Calculated properties

Compound & Symmetry & Case & Theory & Result \\
\hline
BaScAsH2 & Cmcm & - & DFT (r2SCAN) & volume 18.8 Å³ per atom \\
TlMgNpCl6 & P-31c & - & r2SCAN+rVV10 & volume 30.1 Å³ per atom \\
C$_{12}$H$_{8}$Br$_{2}$N$_{2}$O$_{2}$Ru & Pc & 99Ru nuclear gamma resonance (NGR) spectrum & r2SCAN+rVV10 & isomer shift against Ru metal (Ru) -0.17 mm/s; quadrupole coupling (Ru) 0.96 mm/s; field gradient Vzz (Ru) 12.4 ×10²¹ V/m²; field gradient's asymmetry (Ru) 0.15 \\
FeRu5Al4 & P4/mmm & - & DFT (r2SCAN) & states at the Fermi level per eV per atom of its element (Fe 3d) 0.40; states at the Fermi level per eV per atom of its element (Ru 4d) 1.26; states at the Fermi level per eV per atom of its element (Al 3p) 0.15 \\